Computed values

Compound & Space group & Case & Theory & Remark & Result \\
\hline
Zn7Ga3 & P-1 & - & N12 & - & N(E) within ~0.4 eV of EF 0.271 states/eV per atom \\
orthorhombic Ni1 Pt1 Zr2 & Pmn21, no. 31 & - & PBEsol & - & N(E) within ~0.4 eV of EF 0.816 states/eV per atom; Hill shear modulus 42.08 GPa; Hill Young's modulus EH 116.3 GPa; highest zone-center phonon frequency of the computed cell 216.7 cm-1; Hill-averaged Poisson ratio 0.382; polycrystalline P-wave velocity 4.618 km s⁻¹ \\
D019 Ti3Sn & P63/mmc & Mn substituting for Sn, 16.7% Mn & LDA & - & N(E) within ~0.4 eV of EF 1.301 states/eV per atom; spin polarization around the Fermi energy 2.71 %; total spin magnetic moment of the cell 3.333 μB; largest atomic spin magnetic moment 3.526 μB \\
hexagonal N3 Nb1 Ta2 & P63/mmc, no. 194 & - & vdW-DF-cx & - & N(E) within ~0.4 eV of EF 0.275 states/eV per atom \\
orthorhombic Co2 Ni1 Si2 Ti1 & Pmn21, no. 31 & - & r2SCAN & - & N(E) within ~0.4 eV of EF 0.716 states/eV per atom \\
Cr3Si-type Nb3Rh & - & W-on-Nb substitution, 16.7% W doping & r2SCAN & - & N(E) within ~0.4 eV of EF 0.904 states/eV per atom \\
monoclinic Hf1 In1 Pt4 & P21/m, no. 11 & Co-on-Pt substitution (next to 3 Hf, 1 In and 8 Pt), 1 in every 16 substituted & HSE06 & - & N(E) within ~0.4 eV of EF 0.261 states/eV per atom; spin polarization around the Fermi energy -18.57 %; total spin magnetic moment of the cell 2.521 μB; largest atomic spin magnetic moment 2.440 μB \\
IrSn3Pb & Aem2 & - & PBEsol & - & N(E) within ~0.4 eV of EF 0.393 states/eV per atom; IrSn4–IrPb4 mixing energy (P4/nbm endmembers as reference) 13.16 meV per atom \\
trigonal S8 Sn1 Ta1 W2 & P3m1, no. 156 & neutral W vacancy (site 1 of 2), 36-atom supercell & r2SCAN+SOC & - & N(E) within ~0.4 eV of EF 0.220 states/eV per atom \\
Nb14VSn & P4/mmm & - & HSE06 & - & N(E) within ~0.4 eV of EF 0.910 states/eV per atom \\
monoclinic In1 O4 W1 & P21/c, no. 14 & F-on-O substitution (2-fold site), 1 in every 16 substituted & PBEsol & - & N(E) within ~0.4 eV of EF 0.414 states/eV per atom \\
monoclinic Ba6 Ga2 O1 & P21/c, no. 14 & La-on-Ba substitution (site 1 of 3), 1 in every 24 substituted & r2SCAN+SOC & - & N(E) within ~0.4 eV of EF 0.855 states/eV per atom \\
tetragonal Ag2 In1 Mg2 & P4/mbm, no. 127 & - & MS-B86bl & doubtful & N(E) within ~0.4 eV of EF 0.261 states/eV per atom \\
MgFe6P4 & P-6m2 & O substituting for P (6-fold site), 1 in 12 & vdW-DF-C09 & doubtful: the cells may be in different spin or electronic states, so their differences needn't come from the stated change & N(E) within ~0.4 eV of EF 0.916 states/eV per atom; total spin magnetic moment of the cell 19.37 μB; largest atomic spin magnetic moment 2.069 μB \\
cubic Ag16 Ca6 N1 & Im-3m, no. 229 & neutral Ca self-interstitial, 46-atom supercell & r2SCAN & - & N(E) within ~0.4 eV of EF 0.358 states/eV per atom \\
trigonal Al3 As1 Ga3 N5 & P3m1, no. 156 & - & r2SCAN & - & N(E) within ~0.4 eV of EF 0.114 states/eV per atom \\